DFT results

Si(100)-(2×1), with one Cl on each dimer atom, one impact of a neutral 5 eV Cl atom, incident along the normal, aimed at a point 0.1 Å from the highest Si atom, on a line that passes 0.75 Å from Cl 1.9 Å above the top and 0.10 Å from Si at the top, slab at 0 K, depths below the host's highest atom, negative above it; r2SCAN molecular dynamics (remark: one trajectory, not a mean); E_kin,proj(t = 1.3 fs) 5.22 eV; E_kin,proj(t = 13.1 fs) 5.25 eV; E_kin,proj(t = 24.9 fs) 5.12 eV; E_kin,proj(t = 37.4 fs) 3.49 eV; E_kin,proj(t = 44.2 fs) 1.86 eV; E_kin,proj(t = 60 fs) 1.02 eV
bare W(100), one impact of a neutral 25 eV He atom, incident along the normal, on a line that passes 0.70 Å from W at the top and 1.64 Å from W 1.5 Å below the top, slab at 0 K, depths below the host's highest atom, negative above it; r2SCAN molecular dynamics (remark: one trajectory, not a mean); E_kin,proj(t = 0.4 fs) 24.98 eV; E_kin,proj(t = 2.2 fs) 24.91 eV; E_kin,proj(t = 4.1 fs) 24.76 eV; E_kin,proj(t = 6 fs) 23.72 eV; E_kin,proj(t = 8.1 fs) 12.17 eV; E_kin,proj(t = 8.6 fs) 9.89 eV
(0001) facet of a graphite crystal, one impact of a neutral 42 eV Ar atom, incidence ⊥ surface, two top-layer C atoms 0.70 and 0.72 Å off the incident axis, slab T = 0 K, depth from the top host atom (+ below, − above); r2SCAN molecular dynamics (remark: one trajectory, not a mean); E_kin,proj(t = 63.3 fs) 0.30 eV; E_kin,proj(t = 84.9 fs) 4.40 eV; E_kin,proj(t = 97.4 fs) 6.26 eV; E_kin,proj(t = 108.5 fs) 6.71 eV; E_kin,proj(t = 119.3 fs) 6.87 eV; E_kin,proj(t = 130.5 fs) 6.89 eV
bare monoclinic HfO2(-111), one impact of a neutral 5 eV O atom, incident along the normal, on a line that passes 0.80 Å from O 1.2 Å below the top and 1.59 Å from Hf 1.2 Å below the top, slab at 0 K, depths below the host's highest atom, negative above it; r2SCAN molecular dynamics (remark: the total energy wasn't well conserved; one trajectory, not a mean); E_kin,proj(t = 46.1 fs) 0.67 eV; E_kin,proj(t = 70.5 fs) 0.46 eV; E_kin,proj(t = 94.2 fs) 0.78 eV; E_kin,proj(t = 133 fs) 0.04 eV; E_kin,proj(t = 201.3 fs) 0.11 eV; E_kin,proj(t = 237 fs) 0.61 eV
clean (111) surface of platinum, one impact of a neutral 6.8 eV Xe atom, polar angle of incidence 45°, impact parameters of 0.97 Å and 1.34 Å with respect to two first-layer Pt atoms, surface temperature 0 K, depth counted downward from the top host atom; r2SCAN molecular dynamics (remark: one trajectory, not a mean); E_kin,proj(t = 129 fs) 3.16 eV; E_kin,proj(t = 135 fs) 2.86 eV; E_kin,proj(t = 193 fs) 3.85 eV; E_kin,proj(t = 246.9 fs) 3.99 eV; E_kin,proj(t = 273.8 fs) 3.96 eV; E_kin,proj(t = 327.9 fs) 3.89 eV
a-Si3N4 with F and NH after structural rearrangement, one impact of a neutral 50 eV Ar atom, incident along the normal, on a line that passes 1.77 Å from H 0.7 Å above the top and 1.30 Å from N at the top, slab at 0 K, depths below the host's highest atom, negative above it; r2SCAN molecular dynamics (remark: the total energy wasn't well conserved; one trajectory, not a mean; a learned potential made the glass); E_kin,proj(t = 0.8 fs) 50.01 eV; E_kin,proj(t = 5 fs) 49.84 eV; E_kin,proj(t = 9.2 fs) 48.63 eV; E_kin,proj(t = 13.5 fs) 43.73 eV; E_kin,proj(t = 18.2 fs) 34.73 eV; E_kin,proj(t = 23.7 fs) 19.10 eV
monolayer of MoS2, one impact of a neutral 5 eV H atom, incident along the normal, on a line that passes 1.44 Å from S at the top and 1.89 Å from S at the top, slab at 0 K, depths below the host's highest atom, negative above it; r2SCAN molecular dynamics (remark: one trajectory, not a mean); E_kin,proj(t = 12.7 fs) 4.52 eV; E_kin,proj(t = 16.8 fs) 4.77 eV; E_kin,proj(t = 21.1 fs) 4.83 eV; E_kin,proj(t = 27.1 fs) 4.91 eV; E_kin,proj(t = 31.2 fs) 4.86 eV
amorphous SiO2 with 4.1 Si-CH3 per nm², one impact of a neutral 25 eV Ar atom, incident along the normal, aimed at a point 0.1 Å from the highest Si atom, on a line that passes 1.28 Å from H 1.7 Å above the top and 1.40 Å from C 0.8 Å above the top, slab at 0 K, at the moment of the greatest force on the projectile; r2SCAN molecular dynamics (remark: the total energy wasn't well conserved; one trajectory, not a mean; a learned potential made the glass); projectile kinetic energy 3.91 eV